We ran TPSSh on RbKAuP (space group P21/m) and found that its calculated band gap is 1.5 eV.

When HgBrI (space group Cmc2₁) (under an applied pressure of 4 GPa) is calculated with r2SCAN+D3(BJ), the onset of strong absorption (10 per μm) is 2.352 eV, the reflectance at 589 nm is 27.26 %, the refractive index at 589 nm is 3.178, the extinction coefficient at 589 nm is 0.148, the refractive index at 193 nm is 2.333 and the extinction coefficient at 193 nm is 1.572.

When CrFe5Zn2 (space group I4/mmm) is calculated with GGA-PBEsol (remark: doubtful), the density of states within about 0.2 eV of the Fermi level is 0.680 states/eV per atom, the spin polarisation near the Fermi level is -19.70 %, the largest spin moment on one atom is 1.647 μB, the magnetocrystalline anisotropy (positive for an easy axis) is 0.082 meV/atom, the magnetocrystalline anisotropy per volume (positive for an easy axis) is 1.186 MJ/m³ and the orbital moment of the most magnetic element is -0.004 μB.

When CaSn₂Te₃ (space group P-3m1) is calculated with GLLB-SC, the electron effective mass is 0.20 m_e.